Calculated properties

compound & symmetry & system & method & remark & result \\
\hline
orthorhombic Fe$_{2}$CoIr$_{3}$ & #65 & - & r2SCAN & - & crystal density 15.71 g/cm3; signed distance to the hull of all other phases (positive above) 45 meV per atom; atomisation energy per atom 6.01 eV atom⁻¹; total DOS at the Fermi energy 0.51 per eV per atom \\
hexagonal Sr$_{3}$Sn & #176 & - & the RPA on formation and cohesion (on r²SCAN's orbitals) & - & RPA cohesive energy 2.43 eV atom⁻¹ \\
orthorhombic Th$_{2}$Mn$_{2}$In & #65 & (010)-oriented surface & r2SCAN & - & surface energy per unit area 1.1 J m-2 \\
monoclinic Y$_{2}$Mn$_{2}$Te$_{5}$ & #8 & - & r²SCAN+rVV10 & - & cell volume per atom 33 A^3/atom \\
rhombohedral Mn$_{2}$AlC & #166 & double counting: fixed, bands: r2scan, kelvin: 600 & r²SCAN+DMFT at 600 K with a fixed double counting, paramagnetic & - & DMFT-calculated electronic gap of the paramagnet 0.0 eV; largest PM-state long-lived site magnetic moment along one axis calculated with DMFT 0.50 μ_B; largest single-axis instantaneous local moment from dynamical mean-field theory 1.99 μ_B \\
tetragonal BaVC & #99 & - & r2SCAN & - & formation enthalpy -0.3 eV atom⁻¹ \\
monoclinic BNO$_{4}$ & #4 & - & r²SCAN+rVV10 & - & bulk modulus 15 GPa \\
monoclinic Sr$_{2}$IrSiSe$_{6}$ & #4 & - & r2SCAN & - & crystal density 5.36 g/cm3; signed distance to the hull of all other phases (positive above) 62 meV per atom; atomisation energy per atom 4.25 eV atom⁻¹ \\
tetragonal Be$_{2}$AlNbN$_{4}$ & #121 & - & r²SCAN+rVV10 & - & formation enthalpy -1.2 eV atom⁻¹ \\
rhombohedral GaSbTe & #166 & - & r²SCAN+rVV10 & - & crystal density 5.52 g/cm3; signed distance to the hull of all other phases (positive above) 33 meV per atom; atomisation energy per atom 3.02 eV atom⁻¹; total DOS at the Fermi energy 0.02 per eV per atom \\
orthorhombic Zn$_{3}$SnSe$_{5}$ & #21 & - & r²SCAN+rVV10 & - & crystal density 5.34 g/cm3; signed distance to the hull of all other phases (positive above) 21 meV per atom; atomisation energy per atom 3.13 eV atom⁻¹ \\
monoclinic AgNiPS$_{4}$ & #11 & - & r²SCAN+rVV10 & - & crystal density 4.07 g/cm3; atomisation energy per atom 3.67 eV atom⁻¹ \\
hexagonal Zr$_{2}$Be$_{2}$SiB & #189 & - & r2SCAN & - & bulk modulus 157 GPa \\
orthorhombic TiGeSi & #63 & - & r2SCAN & - & shear modulus of elasticity 95 GPa; Young's modulus of elasticity 227 GPa \\
Gd3Ni2Pb & I4cm & - & r2SCAN & the magnetic order is undecided & total magnetic moment per atom 0.0 μB/atom \\
orthorhombic Li$_{2}$BeO$_{2}$ & #72 & - & r2SCAN & - & crystal density 2.35 g/cm3; signed distance to the hull of all other phases (positive above) 16 meV per atom; atomisation energy per atom 4.90 eV atom⁻¹ \\